According to HSE06 + SOC, n-type carriers in Pb6Se5 [C2/m, monoclinic] has a Seebeck coefficient at 600 K (doping 1e+18 per cm³) of -15 μV/K, a Seebeck coefficient at 600 K (doping 1e+19 per cm³) of -16 μV/K, a Seebeck coefficient at 600 K (doping 1e+20 per cm³) of -26 μV/K and a Seebeck coefficient at 600 K (doping 1e+21 per cm³) of -49 μV/K. According to r2SCAN + SOC, hole carriers in LiMo2O5(AsO4) [Pmmn, orthorhombic] has a Seebeck coefficient at 600 K (doping 1e+18 per cm³) of 773 μV/K, a Seebeck coefficient at 600 K (doping 1e+19 per cm³) of 575 μV/K, a Seebeck coefficient at 600 K (doping 1e+20 per cm³) of 376 μV/K and a Seebeck coefficient at 600 K (doping 1e+21 per cm³) of 183 μV/K. At the r2SCAN + SOC level, n-type carriers in antifluorite Na2Te shows a Seebeck coefficient at 600 K (doping 1e+18 per cm³) of -402 μV/K, a Seebeck coefficient at 600 K (doping 1e+19 per cm³) of -212 μV/K and a Seebeck coefficient at 600 K (doping 1e+20 per cm³) of -71 μV/K. At the HSE06 + SOC level, holes in Na2PtH4 [I4/mmm] shows a Seebeck coefficient at 600 K (doping 1e+18 per cm³) of 777 μV/K, a Seebeck coefficient at 600 K (doping 1e+19 per cm³) of 578 μV/K, a Seebeck coefficient at 600 K (doping 1e+20 per cm³) of 380 μV/K and a Seebeck coefficient at 600 K (doping 1e+21 per cm³) of 184 μV/K. At the HSE06 + SOC level, n-type carriers in Ge2AsS2 [C2/m, monoclinic] shows a Seebeck coefficient at 600 K (doping 1e+18 per cm³) of 10 μV/K, a Seebeck coefficient at 600 K (doping 1e+19 per cm³) of 10 μV/K, a Seebeck coefficient at 600 K (doping 1e+20 per cm³) of 10 μV/K and a Seebeck coefficient at 600 K (doping 1e+21 per cm³) of 16 μV/K. According to r2SCAN + SOC, hole carriers in beta-SnS [Cmcm, orthorhombic] (remark: The undoped crystal's own electrons and holes change the coefficient by 10 μV/K or more up to 10¹⁸ per cm³ at 600 K and up to 10¹⁹ at 900 K, and the second set's often at heavier doping and lower temperature too. Those values hang on the gap, and on giving electrons and holes the same relaxation time. r2SCAN usually makes a gap too narrow. HSE06 gives these bands a gap of 0.55 eV) has a Seebeck coefficient at 600 K (doping 1e+18 per cm³) of 276 μV/K, a Seebeck coefficient at 600 K (doping 1e+19 per cm³) of 258 μV/K and a Seebeck coefficient at 600 K (doping 1e+20 per cm³) of 122 μV/K. According to r2SCAN + SOC, hole carriers in SrAs3 [C2/m, monoclinic] (remark: The undoped crystal's own electrons and holes change the coefficient by 10 μV/K or more up to 10²⁰ per cm³ at 300 K, up to 10²⁰ at 600 K and up to 10²⁰ at 900 K, and the second set's often at heavier doping and lower temperature too. Those values, of which some even have their sign reversed, hang on the overlap, and on giving electrons and holes the same relaxation time. r2SCAN can close a real gap) has a Seebeck coefficient at 600 K (doping 1e+18 per cm³) of 7 μV/K, a Seebeck coefficient at 600 K (doping 1e+19 per cm³) of 9 μV/K, a Seebeck coefficient at 600 K (doping 1e+20 per cm³) of 30 μV/K and a Seebeck coefficient at 600 K (doping 1e+21 per cm³) of 24 μV/K. At the r2SCAN + SOC level, hole carriers in Pb5Zr4TiO15 [Cm, monoclinic] shows a Seebeck coefficient at 600 K (doping 1e+18 per cm³) of 651 μV/K, a Seebeck coefficient at 600 K (doping 1e+19 per cm³) of 454 μV/K, a Seebeck coefficient at 600 K (doping 1e+20 per cm³) of 263 μV/K and a Seebeck coefficient at 600 K (doping 1e+21 per cm³) of 109 μV/K. At the HSE06 + SOC level, hole carriers in YBi(PO4)2 [I-4m2, tetragonal] shows a Seebeck coefficient at 600 K (doping 1e+18 per cm³) of 676 μV/K, a Seebeck coefficient at 600 K (doping 1e+19 per cm³) of 478 μV/K, a Seebeck coefficient at 600 K (doping 1e+20 per cm³) of 282 μV/K and a Seebeck coefficient at 600 K (doping 1e+21 per cm³) of 102 μV/K. At the r2SCAN + SOC level, n-type carriers in CaO2 [Pna21, orthorhombic] shows a Seebeck coefficient at 600 K (doping 1e+18 per cm³) of -833 μV/K, a Seebeck coefficient at 600 K (doping 1e+19 per cm³) of -635 μV/K, a Seebeck coefficient at 600 K (doping 1e+20 per cm³) of -437 μV/K and a Seebeck coefficient at 600 K (doping 1e+21 per cm³) of -240 μV/K. At the HSE06 + SOC level, n-type carriers in Ba3ZnSb2O9 [P63/mmc, hexagonal] shows a Seebeck coefficient at 600 K (doping 1e+18 per cm³) of -438 μV/K, a Seebeck coefficient at 600 K (doping 1e+19 per cm³) of -246 μV/K and a Seebeck coefficient at 600 K (doping 1e+20 per cm³) of -91 μV/K. At the r2SCAN + SOC level, hole carriers in SrB2O4 [P21/c, monoclinic] (remark: The holes are so heavy that they may hop rather than move in bands, which the calculation assumes) shows a Seebeck coefficient at 600 K (doping 1e+18 per cm³) of 836 μV/K, a Seebeck coefficient at 600 K (doping 1e+19 per cm³) of 638 μV/K, a Seebeck coefficient at 600 K (doping 1e+20 per cm³) of 439 μV/K and a Seebeck coefficient at 600 K (doping 1e+21 per cm³) of 240 μV/K. At the r2SCAN + SOC level, electrons in MgTa2S4 [Imm2] (remark: The undoped crystal's own electrons and holes change the coefficient by 10 μV/K or more up to 10¹⁸ per cm³ at 300 K, up to 10¹⁹ at 600 K and up to 10²⁰ at 900 K, and the second set's often at heavier doping and lower temperature too. Those values hang on the gap, and on giving electrons and holes the same relaxation time. r2SCAN usually makes a gap too narrow. HSE06 gives these bands a gap of 0.48 eV) shows a Seebeck coefficient at 600 K (doping 1e+18 per cm³) of -111 μV/K, a Seebeck coefficient at 600 K (doping 1e+19 per cm³) of -296 μV/K, a Seebeck coefficient at 600 K (doping 1e+20 per cm³) of -245 μV/K and a Seebeck coefficient at 600 K (doping 1e+21 per cm³) of -96 μV/K. At the HSE06 + SOC level, n-type carriers in perovskite CaHfS3 shows a Seebeck coefficient at 600 K (doping 1e+18 per cm³) of -645 μV/K, a Seebeck coefficient at 600 K (doping 1e+19 per cm³) of -449 μV/K, a Seebeck coefficient at 600 K (doping 1e+20 per cm³) of -268 μV/K and a Seebeck coefficient at 600 K (doping 1e+21 per cm³) of -101 μV/K. According to HSE06 + SOC, holes in LiTaO2 [P63/mmc] has a Seebeck coefficient at 600 K (doping 1e+18 per cm³) of 542 μV/K, a Seebeck coefficient at 600 K (doping 1e+19 per cm³) of 346 μV/K, a Seebeck coefficient at 600 K (doping 1e+20 per cm³) of 164 μV/K and a Seebeck coefficient at 600 K (doping 1e+21 per cm³) of 67 μV/K. At the HSE06 + SOC level, hole carriers in melilite-type Sr2MgGe2O7 (remark: The holes are so heavy that they may hop rather than move in bands, which the calculation assumes) shows a Seebeck coefficient at 600 K (doping 1e+18 per cm³) of 876 μV/K, a Seebeck coefficient at 600 K (doping 1e+19 per cm³) of 678 μV/K, a Seebeck coefficient at 600 K (doping 1e+20 per cm³) of 479 μV/K and a Seebeck coefficient at 600 K (doping 1e+21 per cm³) of 280 μV/K. According to HSE06 + SOC, n-type carriers in Bi2Si2O7 [C2/m, monoclinic] has a Seebeck coefficient at 600 K (doping 1e+18 per cm³) of -560 μV/K, a Seebeck coefficient at 600 K (doping 1e+19 per cm³) of -363 μV/K, a Seebeck coefficient at 600 K (doping 1e+20 per cm³) of -178 μV/K and a Seebeck coefficient at 600 K (doping 1e+21 per cm³) of -54 μV/K. According to HSE06 + SOC, n-type carriers in PtAu2F6 [P21/c, monoclinic] has a Seebeck coefficient at 600 K (doping 1e+18 per cm³) of -731 μV/K, a Seebeck coefficient at 600 K (doping 1e+19 per cm³) of -532 μV/K, a Seebeck coefficient at 600 K (doping 1e+20 per cm³) of -335 μV/K and a Seebeck coefficient at 600 K (doping 1e+21 per cm³) of -148 μV/K. According to HSE06 + SOC, hole carriers in LaOSe [Cmce, orthorhombic] has a Seebeck coefficient at 600 K (doping 1e+18 per cm³) of 576 μV/K, a Seebeck coefficient at 600 K (doping 1e+19 per cm³) of 378 μV/K, a Seebeck coefficient at 600 K (doping 1e+20 per cm³) of 182 μV/K and a Seebeck coefficient at 600 K (doping 1e+21 per cm³) of 31 μV/K. At the r2SCAN + SOC level, n-type carriers in La2MgPdO6 [P21/c, monoclinic] shows a Seebeck coefficient at 600 K (doping 1e+18 per cm³) of -748 μV/K, a Seebeck coefficient at 600 K (doping 1e+19 per cm³) of -550 μV/K, a Seebeck coefficient at 600 K (doping 1e+20 per cm³) of -353 μV/K and a Seebeck coefficient at 600 K (doping 1e+21 per cm³) of -164 μV/K. According to HSE06 + SOC, electrons in CuGaTeS [Cc] has a Seebeck coefficient at 600 K (doping 1e+18 per cm³) of -352 μV/K, a Seebeck coefficient at 600 K (doping 1e+19 per cm³) of -174 μV/K and a Seebeck coefficient at 600 K (doping 1e+20 per cm³) of -100 μV/K. At the r2SCAN + SOC level, electrons in Cs2PtF6 [P-3m1] (remark: The electrons are so heavy that they may hop rather than move in bands, which the calculation assumes) shows a Seebeck coefficient at 600 K (doping 1e+18 per cm³) of -811 μV/K, a Seebeck coefficient at 600 K (doping 1e+19 per cm³) of -613 μV/K, a Seebeck coefficient at 600 K (doping 1e+20 per cm³) of -414 μV/K and a Seebeck coefficient at 600 K (doping 1e+21 per cm³) of -215 μV/K. At the HSE06 + SOC level, holes in CdC2O4 [P21/c] shows a Seebeck coefficient at 600 K (doping 1e+18 per cm³) of 789 μV/K, a Seebeck coefficient at 600 K (doping 1e+19 per cm³) of 590 μV/K, a Seebeck coefficient at 600 K (doping 1e+20 per cm³) of 392 μV/K and a Seebeck coefficient at 600 K (doping 1e+21 per cm³) of 197 μV/K. According to r2SCAN + SOC, hole carriers in DyRh3C [Pm-3m, cubic] (remark: The undoped crystal's own electrons and holes change the coefficient by 10 μV/K or more up to 10²⁰ per cm³ at 300 K, up to 10²⁰ at 600 K and up to 10²¹ at 900 K, and the second set's often at heavier doping and lower temperature too. Those values, of which some even have their sign reversed, hang on the overlap, and on giving electrons and holes the same relaxation time. r2SCAN can close a real gap. In the DFT code and without spin-orbit coupling, HSE06 gives these bands no gap) has a Seebeck coefficient at 600 K (doping 1e+18 per cm³) of -12 μV/K, a Seebeck coefficient at 600 K (doping 1e+19 per cm³) of -12 μV/K, a Seebeck coefficient at 600 K (doping 1e+20 per cm³) of -10 μV/K and a Seebeck coefficient at 600 K (doping 1e+21 per cm³) of 25 μV/K.